{"compound": "NbAlCN", "space_group": "P3m1, No. 156", "system": "molybdenum substituting for niobium (Mo_{Nb}) (next to 1 C and 4 N), 1 out of 12", "method": "PET-OMAD-S (machine-learned potential)", "ΔE_sub [eV]": 1.11}
{"compound": "RbKAlF5", "space_group": "Pmmm", "system": "Sr substituting for K, 1 in 4", "method": "r2SCAN", "ΔE_sub [eV]": 0.93}
{"compound": "Mo2STe3", "space_group": "P-6m2, No. 187", "system": "iron substituting for molybdenum (Fe_{Mo}) (site 1 of 3), 1 out of 12", "method": "BEEF-vdW", "ΔE_sub [eV]": 2.52}
{"compound": "Y5Sn3", "space_group": "P63/mcm", "system": "Sb substituting for Sn, 1 in 12", "method": "LDA", "remark": "doubtful: it includes the strain energy of another functional's geometry", "ΔE_sub [eV]": -0.69}
{"compound": "AuSb2S2", "space_group": "P-1, No. 2", "system": "zinc substituting for gold (Zn_{Au}), 1 out of 6", "method": "r2SCAN+rVV10", "ΔE_sub [eV]": 0.29}
{"compound": "Hg4SeTe3", "space_group": "Pmn2_1, No. 31", "system": "phosphorus substituting for selenium (P_{Se}), 1 out of 4", "method": "PBEsol", "ΔE_sub [eV]": 1.01}
{"compound": "HgCu2GeS2Te2", "space_group": "Fmm2, No. 42", "system": "magnesium substituting for copper (Mg_{Cu}), 1 out of 8", "method": "r2SCAN", "ΔE_sub [eV]": -1.36}
{"compound": "VNbP", "space_group": "P31m, No. 157", "system": "molybdenum substituting for vanadium (Mo_{V}), 1 out of 9", "method": "HSE06", "ΔE_sub [eV]": 0.56}
{"compound": "Ga2Zn3Se6", "space_group": "R3, No. 146", "system": "arsenic substituting for selenium (As_{Se}) (site 1 of 4), 1 out of 18", "method": "HSE06", "remark": "doubtful: it includes the strain energy of another functional's geometry", "ΔE_sub [eV]": 2.21}
{"compound": "Al5As4Sb", "space_group": "Cm, No. 8", "system": "silicon substituting for arsenic (Si_{As}) (site 2 of 4), 1 out of 20", "method": "r2SCAN", "ΔE_sub [eV]": 2.23}
{"compound": "Cu2NiZnTe4", "space_group": "I-42m", "system": "Bi substituting for Te, 1 in 16", "method": "r2SCAN", "ΔE_sub [eV]": 1.05}
{"compound": "Zn5Cd3S6Te2", "space_group": "P3m1, No. 156", "system": "iodine substituting for sulfur (I_{S}) (site 2 of 6), 1 out of 18", "method": "r2SCAN", "ΔE_sub [eV]": 1.88}
{"compound": "NiAs-type TiSe", "system": "cadmium substituting for titanium (Cd_{Ti}), 1 out of 18", "method": "r2SCAN", "ΔE_sub [eV]": 2.46}
{"compound": "ZrI2Cl", "space_group": "Ama2, No. 40", "system": "hafnium substituting for zirconium (Hf_{Zr}), 1 out of 8", "method": "r2SCAN+D3(BJ)", "ΔE_sub [eV]": 0.35}
{"compound": "Bi3Pd4SrBa2", "space_group": "C222, No. 21", "system": "lead substituting for bismuth (Pb_{Bi}) (5-fold site), 1 out of 9", "method": "PET-OMAD-S (machine-learned potential)", "ΔE_sub [eV]": 0.39}
{"compound": "GaRh5Sc2B2", "space_group": "P4/mbm, No. 127", "system": "carbon substituting for boron (C_{B}), 1 out of 8", "method": "r2SCAN", "ΔE_sub [eV]": 2.00}
{"compound": "Sn5Sr3", "space_group": "Cmcm, No. 63", "system": "indium substituting for tin (In_{Sn}) (11-fold site), 1 out of 20", "method": "PBEsol", "ΔE_sub [eV]": 0.27}
{"compound": "A15 Nb3Al", "space_group": "Pm-3n", "system": "Cr substituting for Al, 1 in 16", "method": "r2SCAN", "ΔE_sub [eV]": 1.10}
{"compound": "CrTi3TaC5", "space_group": "R3m", "system": "Nb substituting for Ti (site 3 of 3), 1 in 12", "method": "r2SCAN+rVV10", "remark": "doubtful: it includes the strain energy of another functional's geometry", "ΔE_sub [eV]": 0.38}
{"compound": "B3 BeSe", "system": "bismuth substituting for beryllium (Bi_{Be}), 1 out of 27", "method": "PET-OMat-S (machine-learned potential)", "ΔE_sub [eV]": 4.25}
{"compound": "stannite SnHgCu2Te4", "system": "indium substituting for copper (In_{Cu}), 1 out of 8", "method": "PBEsol", "ΔE_sub [eV]": 0.43}
{"compound": "TaAlCa2O6", "space_group": "P2_1/c, No. 14", "system": "sulfur substituting for oxygen (S_{O}) (site 1 of 3), 1 out of 24", "method": "SCAN+rVV10", "remark": "doubtful: it includes the strain energy of another functional's geometry", "ΔE_sub [eV]": 5.10}
{"compound": "GaInAsSb", "space_group": "P222_1, No. 17", "system": "selenium substituting for antimony (Se_{Sb}), 1 out of 8", "method": "PBEsol", "ΔE_sub [eV]": -0.44}
{"compound": "Ti4C2SSe", "space_group": "P-6m2, No. 187", "system": "arsenic substituting for sulfur (As_{S}), 1 out of 4", "method": "optB86b-vdW", "remark": "doubtful: it includes the strain energy of another functional's geometry", "ΔE_sub [eV]": 1.93}
{"compound": "enargite-type Cu3PS4", "system": "antimony substituting for sulfur (Sb_{S}) (site 1 of 3), 1 out of 16", "method": "SevenNet-l3i5+D3(BJ) (machine-learned potential)", "ΔE_sub [eV]": 1.36}
{"compound": "Ti3PbO7", "space_group": "P2_1/m, No. 11", "system": "zirconium substituting for titanium (Zr_{Ti}) (site 3 of 3), 1 out of 12", "method": "r2SCAN+rVV10", "ΔE_sub [eV]": -0.66}
{"compound": "TaMo3S6Se2", "space_group": "P-6m2", "system": "As substituting for S (site 3 of 3), 1 in 18", "method": "r2SCAN+SOC", "remark": "doubtful: it includes the strain energy of another functional's geometry", "ΔE_sub [eV]": 1.84}
{"compound": "InPd2F8", "space_group": "C2/m, No. 12", "system": "chlorine substituting for fluorine (Cl_{F}) (site 3 of 3), 1 out of 24", "method": "r2SCAN", "ΔE_sub [eV]": 1.78}
{"compound": "Ca3Mg7In4", "space_group": "P-1", "system": "Y substituting for Ca (18-fold site), 1 in 6", "method": "HSE06", "ΔE_sub [eV]": -0.27}
{"compound": "Ag3AsO4", "space_group": "P-43n", "system": "W substituting for As, 1 in 4", "method": "HSE06", "ΔE_sub [eV]": -2.10}
{"compound": "Al2Ti", "space_group": "C2/m, No. 12", "system": "lead substituting for titanium (Pb_{Ti}), 1 out of 18", "method": "r2SCAN+SOC", "remark": "doubtful: it includes the strain energy of another functional's geometry", "ΔE_sub [eV]": 3.89}
{"compound": "Ti4Zr", "space_group": "C2/m, No. 12", "system": "scandium substituting for titanium (Sc_{Ti}), 1 out of 24", "method": "TM", "remark": "doubtful: it includes the strain energy of another functional's geometry", "ΔE_sub [eV]": 0.24}